Simulation summary

| Formula | Symmetry | Functional | Remark | Calculated energy band gap [eV] |
|---|---|---|---|---|
| AlAs4GaIn4Sb2 | No. 1 | PBEsol | doubtful: it relaxed to a cell whose proportions differ from the given one's by over 8% | 0.00 |